First-principles data

ScHf2InC (P4/mmm, No. 123) was studied in r2SCAN meta-GGA, where its unscreened Drude plasma energy equals 3.76 eV, its minimum unscreened ħω_p over polarizations equals 3.68 eV, its lowest plasmon energy equals 0.78 eV, its width of the transparency window above the plasmon equals 0.00 eV, its solar absorptance of an opaque sample equals 54 % and its visible light transmittance of a 10 nm film equals 20 %.
Within r2SCAN+rVV10, palladium monotelluride (PdTe) (R-3m, No. 166) is found to have an unscreened Drude plasma energy of 6.27 eV, a minimum unscreened ħω_p over polarizations of 5.17 eV, a lowest plasmon energy of 14.99 eV, a LSPR quality factor −ε′/ε″ (λ = 633 nm) of 1.4, a solar absorptance of an opaque sample of 28 % and a visible light transmittance of a 10 nm film of 38 %.
Gd2RuPt (P4/mmm, No. 123) was studied in r2SCAN meta-GGA, where its unscreened Drude plasma energy equals 3.63 eV, its minimum unscreened ħω_p over polarizations equals 3.23 eV, its lowest plasmon energy equals 11.99 eV, its LSPR quality factor −ε′/ε″ (λ = 633 nm) equals 0.10, its solar absorptance of an opaque sample equals 41 % and its visible light transmittance of a 10 nm film equals 25 %.
Within r2SCAN meta-GGA, Au3In2Ga (Cmcm, No. 63) is found to have an unscreened Drude plasma energy of 6.88 eV, a minimum unscreened ħω_p over polarizations of 6.52 eV, a lowest plasmon energy of 9.68 eV, a LSPR quality factor −ε′/ε″ (λ = 633 nm) of 0.87, a solar absorptance of an opaque sample of 22 % and a visible light transmittance of a 10 nm film of 17 %.
Ni5RuZn4 (P4/mmm, No. 123) was studied in r2SCAN meta-GGA, where its unscreened Drude plasma energy equals 4.80 eV, its minimum unscreened ħω_p over polarizations equals 4.23 eV, its lowest plasmon energy equals 13.18 eV, its LSPR quality factor −ε′/ε″ (λ = 633 nm) equals 0.46, its solar absorptance of an opaque sample equals 32 % and its visible light transmittance of a 10 nm film equals 23 %.
Within r2SCAN meta-GGA, HoRh (Pm-3m, No. 221) is found to have an unscreened Drude plasma energy of 4.79 eV, a LSPR quality factor −ε′/ε″ (λ = 633 nm) of 0.62, a solar absorptance of an opaque sample of 40 %, a visible light transmittance of a 10 nm film of 46 % and a ⟨ε_2^inter⟩ (800–2500 nm) of 34.
Within r2SCAN meta-GGA, Nb6RuIn (Pm-3, No. 200) is found to have an unscreened Drude plasma energy of 3.49 eV, a lowest plasmon energy of 20.37 eV, a LSPR quality factor −ε′/ε″ (λ = 633 nm) of 0.40, a solar absorptance of an opaque sample of 32 %, a visible light transmittance of a 10 nm film of 15 % and a ⟨ε_2^inter⟩ (800–2500 nm) of 66.
Ca2MgRh4As3 (P-4m2) was studied in r2SCAN meta-GGA, where its unscreened Drude plasma energy equals 3.33 eV, its lowest plasmon energy equals 15.69 eV, its LSPR quality factor −ε′/ε″ (λ = 633 nm) equals 0.13, its solar absorptance of an opaque sample equals 43 %, its visible light transmittance of a 10 nm film equals 29 % and its spectral width of the hyperbolic regime equals 0.00 eV.
Mg5Hf3 (P4/mmm, No. 123) was studied in r2SCAN meta-GGA, where its unscreened Drude plasma energy equals 4.02 eV, its minimum unscreened ħω_p over polarizations equals 3.20 eV, its lowest plasmon energy equals 13.38 eV, its LSPR quality factor −ε′/ε″ (λ = 633 nm) equals 1.2, its solar absorptance of an opaque sample equals 25 % and its visible light transmittance of a 10 nm film equals 20 %.
Ba2Pt2GaSn3 (Cm, No. 8) was studied in r2SCAN meta-GGA, where its unscreened Drude plasma energy equals 3.66 eV, its minimum unscreened ħω_p over polarizations equals 2.88 eV, its lowest plasmon energy equals 11.49 eV, its solar absorptance of an opaque sample equals 49 %, its visible light transmittance of a 10 nm film equals 34 % and its spectral width of the hyperbolic regime equals 0.00 eV.
Within r2SCAN meta-GGA, Y3ScSi2 (Immm, No. 71) is found to have an unscreened Drude plasma energy of 2.44 eV, a minimum unscreened ħω_p over polarizations of 1.73 eV, a lowest plasmon energy of 14.18 eV, a solar absorptance of an opaque sample of 53 %, a visible light transmittance of a 10 nm film of 29 % and a spectral width of the hyperbolic regime of 0.00 eV.
Within r2SCAN+rVV10, GeAsTe2 (Pmmm, No. 47) is found to have an unscreened Drude plasma energy of 7.89 eV, a minimum unscreened ħω_p over polarizations of 7.70 eV, a lowest plasmon energy of 5.85 eV, a LSPR quality factor −ε′/ε″ (λ = 633 nm) of 1.6, a solar absorptance of an opaque sample of 15 % and a visible light transmittance of a 10 nm film of 14 %.
Within r2SCAN meta-GGA, NbRhGa (P-62m) is found to have an unscreened Drude plasma energy of 3.38 eV, a minimum unscreened ħω_p over polarizations of 2.52 eV, a lowest plasmon energy of 14.36 eV, a solar absorptance of an opaque sample of 43 %, a visible light transmittance of a 10 nm film of 14 % and a spectral width of the hyperbolic regime of 0.00 eV.
Within r2SCAN meta-GGA, ZrGa2 (Imma, No. 74) is found to have an unscreened Drude plasma energy of 2.78 eV, a minimum unscreened ħω_p over polarizations of 2.61 eV, a lowest plasmon energy of 15.50 eV, a solar absorptance of an opaque sample of 44 %, a visible light transmittance of a 10 nm film of 20 % and a spectral width of the hyperbolic regime of 0.00 eV.
Within r2SCAN meta-GGA, Ba2Pt3Zn5 (Ibam, No. 72) is found to have an unscreened Drude plasma energy of 3.33 eV, a minimum unscreened ħω_p over polarizations of 2.94 eV, a lowest plasmon energy of 10.60 eV, a LSPR quality factor −ε′/ε″ (λ = 633 nm) of 0.43, a solar absorptance of an opaque sample of 38 % and a visible light transmittance of a 10 nm film of 31 %.
Within r2SCAN meta-GGA, YNiGa2 (Cmcm, No. 63) is found to have an unscreened Drude plasma energy of 4.03 eV, a minimum unscreened ħω_p over polarizations of 3.18 eV, a lowest plasmon energy of 14.33 eV, a LSPR quality factor −ε′/ε″ (λ = 633 nm) of 0.27, a solar absorptance of an opaque sample of 44 % and a visible light transmittance of a 10 nm film of 28 %.